Formula & Case & Theory & Remark & Result \\
\hline
In/Ta co-doped tetragonal HfO₂ (P42/nmc) with 6.25% In and 6.25% Ta on the cation sites & stress-free, one quasi-random Hf28In2Ta2O64 cell & r2SCAN+rVV10 & this method missed its lab check; the tetragonal cell is distorted, and is tetragonal only on average & ⟨ε^S⟩, static relative permittivity 54.5; lowest principal static dielectric constant at constant strain 17.9; second-largest principal static permittivity at constant strain 61.6; largest principal static εr at constant strain 83.8 \\
La/Nb co-doped tetragonal ZrO₂ (P42/nmc) with 6.25% La and 6.25% Nb on the cation sites & stress-free, one quasi-random Zr28La2Nb2O64 cell & DFT-PBEsol & the same calculation in r2SCAN+rVV10 missed its lab check & ⟨ε^S⟩, static relative permittivity 48.5; lowest principal static dielectric constant at constant strain 23.6; second-largest principal static permittivity at constant strain 54.3; largest principal static εr at constant strain 67.4 \\
monoclinic P21/c ZrO₂ with 3.12% cation-site Mg doping and 1.56% of O sites vacant for charge compensation & clamped to the polar phase's (111) plane at +2% biaxial strain, in its own lowest orientation, one quasi-random Zr31MgO63 cell & DFT (LDA) & not checked against measurements & ⟨ε^S⟩, static relative permittivity 20.6; zero-frequency out-of-plane permittivity, strain-clamped, with long axis roughly 55° and twofold axis roughly 55° from the film normal and the normal in the obtuse monoclinic angle 20.9; ⟨ε∞⟩ 5.37; lowest principal static dielectric constant at constant strain 18.3; second-largest principal static permittivity at constant strain 21.4; largest principal static εr at constant strain 22.0 \\
Gd/Ta co-doped tetragonal Hf₀.₅Zr₀.₅O₂ (P42/nmc) with 3.12% Gd and 3.12% Ta on the cation sites & stress-free, one quasi-random Hf15Zr15GdTaO64 cell & DFT (LDA) & the same calculation in r2SCAN+rVV10 missed its lab check; the cell is held, and may deform if free; functionals disagree widely & ⟨ε^S⟩, static relative permittivity 51.9; lowest principal static dielectric constant at constant strain 19.9; second-largest principal static permittivity at constant strain 64.8; largest principal static εr at constant strain 70.9 \\